Calculated properties

compound & space group & theory & result \\
\hline
(NH$_4$)$_2$Zn(H$_2$P$_2$O$_7$)$_2$·2H$_2$O & P-1, #2 & r²SCAN+rVV10 & zz component of the N electric-field-gradient tensor in its principal axis system 0.39 ×10²¹ V/m²; EFG asymmetry (N) 0.84; absolute value of the nuclear quadrupole coupling constant of nitrogen 0.193 MHz; highest ν$_{NQR}$(N) 0.185 MHz; zz component of the Zn electric-field-gradient tensor in its principal axis system 3.02 ×10²¹ V/m²; EFG asymmetry (Zn) 0.73 \\
C$_{20}$H$_{15}$NO$_3$ & P-1, #2 & r²SCAN+rVV10 & zz component of the N electric-field-gradient tensor in its principal axis system -7.08 ×10²¹ V/m²; EFG asymmetry (N) 0.06; absolute value of the nuclear quadrupole coupling constant of nitrogen 3.50 MHz; highest ν$_{NQR}$(N) 2.68 MHz \\
NbRhPt$_3$ & Cmcm, #63 & r2SCAN meta-GGA & zz component of the Nb electric-field-gradient tensor in its principal axis system -2.11 ×10²¹ V/m²; EFG asymmetry (Nb) 0.42; absolute value of the nuclear quadrupole coupling constant of niobium 16.3 MHz; highest ν$_{NQR}$(Nb) 2.68 MHz; zz component of the Rh electric-field-gradient tensor in its principal axis system -7.43 ×10²¹ V/m²; EFG asymmetry (Rh) 0.16 \\
skutterudite NdPt$_4$Ge$_{12}$ & - & r2SCAN meta-GGA & zz component of the Nd electric-field-gradient tensor in its principal axis system 0.00 ×10²¹ V/m²; zz component of the Ge electric-field-gradient tensor in its principal axis system 5.25 ×10²¹ V/m²; EFG asymmetry (Ge) 0.11; absolute value of the nuclear quadrupole coupling constant of germanium 24.9 MHz; highest ν$_{NQR}$(Ge) 4.14 MHz \\
YMgNi$_2$In$_4$ & Amm2, #38 & r2SCAN meta-GGA & zz component of the Y electric-field-gradient tensor in its principal axis system 7.09 ×10²¹ V/m²; EFG asymmetry (Y) 0.77; zz component of the Mg electric-field-gradient tensor in its principal axis system -1.05 ×10²¹ V/m²; EFG asymmetry (Mg) 0.52; absolute value of the nuclear quadrupole coupling constant of magnesium 5.05 MHz; highest ν$_{NQR}$(Mg) 1.45 MHz \\
Li2CeI8 & C2/m & r²SCAN+rVV10 & zz component of the Li electric-field-gradient tensor in its principal axis system 0.025 ×10²¹ V/m²; EFG asymmetry (Li) 0.66; absolute value of the nuclear quadrupole coupling constant of lithium 0.024 MHz; highest ν$_{NQR}$(Li) 0.013 MHz \\
K$_2$MnU$_2$Te$_6$ & C2/m, #12 & r²SCAN+rVV10 & zz component of the K electric-field-gradient tensor in its principal axis system -1.05 ×10²¹ V/m²; EFG asymmetry (K) 0.09; absolute value of the nuclear quadrupole coupling constant of potassium 1.54 MHz; highest ν$_{NQR}$(K) 0.770 MHz; zz component of the Mn electric-field-gradient tensor in its principal axis system 0.21 ×10²¹ V/m²; EFG asymmetry (Mn) 0.76 \\
La$_3$NbO$_7$ & Pnma, #62 & r2SCAN meta-GGA & zz component of the Nb electric-field-gradient tensor in its principal axis system 5.85 ×10²¹ V/m²; EFG asymmetry (Nb) 0.46; absolute value of the nuclear quadrupole coupling constant of niobium 45.3 MHz; highest ν$_{NQR}$(Nb) 7.41 MHz \\
AuRhSnSe$_3$ & Cmcm, #63 & r2SCAN meta-GGA & zz component of the Rh electric-field-gradient tensor in its principal axis system 4.92 ×10²¹ V/m²; EFG asymmetry (Rh) 0.18; zz component of the Sn electric-field-gradient tensor in its principal axis system -13.9 ×10²¹ V/m²; EFG asymmetry (Sn) 0.62 \\
RbCuCl$_3$ & C2/c, #15 & r²SCAN+U+rVV10 & zz component of the Rb electric-field-gradient tensor in its principal axis system 3.28 ×10²¹ V/m²; EFG asymmetry (Rb) 0.30; absolute value of the nuclear quadrupole coupling constant of rubidium 10.6 MHz; highest ν$_{NQR}$(Rb) 5.37 MHz; zz component of the Cu electric-field-gradient tensor in its principal axis system -15.8 ×10²¹ V/m²; EFG asymmetry (Cu) 0.31 \\
ScAuGa$_2$ & P4/mmm, #123 & r2SCAN meta-GGA & zz component of the Sc electric-field-gradient tensor in its principal axis system 0.38 ×10²¹ V/m²; EFG asymmetry (Sc) 0.00; absolute value of the nuclear quadrupole coupling constant of scandium 2.02 MHz; highest ν$_{NQR}$(Sc) 0.434 MHz; zz component of the Ga electric-field-gradient tensor in its principal axis system 6.52 ×10²¹ V/m²; EFG asymmetry (Ga) 0.26 \\
Ba6BiP2Br3 & C2/m & r²SCAN+rVV10 & zz component of the Bi electric-field-gradient tensor in its principal axis system 12.9 ×10²¹ V/m²; EFG asymmetry (Bi) 0.35; absolute value of the nuclear quadrupole coupling constant of bismuth 132 MHz; highest ν$_{NQR}$(Bi) 21.7 MHz; zz component of the P electric-field-gradient tensor in its principal axis system 1.26 ×10²¹ V/m²; EFG asymmetry (P) 0.36 \\
Na2Cu7O2(SeO3)4Cl4 & P-1 & r²SCAN+U & zz component of the Na electric-field-gradient tensor in its principal axis system 1.34 ×10²¹ V/m²; EFG asymmetry (Na) 0.43; absolute value of the nuclear quadrupole coupling constant of sodium 3.36 MHz; highest ν$_{NQR}$(Na) 1.73 MHz \\
LaRhIn & P-62m, #189 & r2SCAN meta-GGA & zz component of the La electric-field-gradient tensor in its principal axis system 5.98 ×10²¹ V/m²; EFG asymmetry (La) 0.39; absolute value of the nuclear quadrupole coupling constant of lanthanum 29.8 MHz; highest ν$_{NQR}$(La) 6.28 MHz; zz component of the In electric-field-gradient tensor in its principal axis system 3.81 ×10²¹ V/m²; EFG asymmetry (In) 0.05 \\
Pb$_2$Ge(SeO$_3$)$_4$ & P2$_1$/c, #14 & r2SCAN meta-GGA & zz component of the Pb electric-field-gradient tensor in its principal axis system -12.7 ×10²¹ V/m²; EFG asymmetry (Pb) 0.39; zz component of the Ge electric-field-gradient tensor in its principal axis system 2.47 ×10²¹ V/m²; EFG asymmetry (Ge) 0.56; absolute value of the nuclear quadrupole coupling constant of germanium 11.7 MHz; highest ν$_{NQR}$(Ge) 1.90 MHz \\
LaAlGe$_2$O$_7$ & P2$_1$/c, #14 & r2SCAN meta-GGA & zz component of the La electric-field-gradient tensor in its principal axis system 2.96 ×10²¹ V/m²; EFG asymmetry (La) 0.29; absolute value of the nuclear quadrupole coupling constant of lanthanum 14.8 MHz; highest ν$_{NQR}$(La) 3.14 MHz; zz component of the Al electric-field-gradient tensor in its principal axis system -1.52 ×10²¹ V/m²; EFG asymmetry (Al) 0.44 \\